{"formula": "Ti6Cd2Cu", "sg": "Fmmm", "case": "+2.25% uniaxial strain along [010]", "xc": "LDA", "density of states within about 0.2 eV of the Fermi level [states/eV per atom]": 0.876}
{"formula": "intermetallic RhSn", "sg": "P213", "xc": "HISS", "density of states within about 0.4 eV of the Fermi level [states/eV per atom]": 0.231}
{"formula": "intermetallic Zr5TiSn2", "sg": "I4/mmm", "xc": "AM05", "density of states within about 0.2 eV of the Fermi level [states/eV per atom]": 1.211}
{"formula": "TaNb5C6 (tantalum niobium carbide)", "sg": "P-6", "xc": "rSCAN", "remark": "doubtful: it includes the strain energy of another functional's geometry", "formation energy [eV per atom]": -0.2}
{"formula": "LaCuO2 (lanthanum copper oxide)", "sg": "P63/mmc", "xc": "LDA", "mean electron effective mass [electron masses]": 0.92}
{"formula": "GaIn4As4Sb", "sg": "I-4m2", "xc": "GGA-PBEsol", "elastic constant C44 [GPa]": 33.89, "Poisson's ratio (Hill average)": 0.293, "Vickers hardness (empirical estimate) [GPa]": 3.945, "longitudinal speed of sound in a polycrystal [km/s]": 3.993, "transverse speed of sound in a polycrystal [km/s]": 2.162, "elastic Debye temperature [K]": 235.9}
{"formula": "TaMoC2 (tantalum molybdenum carbide)", "sg": "R3m", "xc": "r²SCAN", "formation energy [eV per atom]": -0.4}
{"formula": "intermetallic Ti5Pb", "sg": "Cmmm", "xc": "LDA", "volume [Å³ per atom]": 17}
{"formula": "CdPSeS2", "sg": "C2/m", "xc": "r2SCAN+D4", "hole mass (harmonic mean over directions) [m_e]": 0.826}
{"formula": "intermetallic Ti2TaNb3", "sg": "Cmmm", "case": "with the lattice vectors of Ti2TaMo3", "xc": "HSE", "calculated band gap [eV]": 0.0}
{"formula": "Si2CN4", "sg": "Aea2", "case": "under biaxial strain of -1% in the (001) plane", "xc": "HSE", "calculated smallest direct gap [eV]": 5.877}
{"formula": "Ga4P2AsSb", "sg": "P3m1", "case": "-2% uniaxial strain along [1-100]", "xc": "PET-OMat-S (machine-learned potential)", "remark": "without LO-TO splitting", "highest zone-center phonon frequency [cm⁻¹]": 343}
{"formula": "Ta2SbAsO10", "sg": "P-4", "xc": "GGA-PBEsol", "mean electronic relative permittivity": 4.757, "long-wavelength refractive index (mean over directions)": 2.181}
{"formula": "VRu2Zn", "sg": "P4/mmm", "case": "at 8 GPa", "xc": "r²SCAN", "change in volume [%]": -3.086}
{"formula": "In3AlP2AsSb", "sg": "P1", "case": "ε = +2% along [010], all other strain components zero", "xc": "HSE", "remark": "without LO-TO splitting", "highest zone-center phonon frequency [cm⁻¹]": 395}
{"formula": "Ni3Se5O", "sg": "R3", "xc": "rVV10", "volume [Å³ per atom]": 18}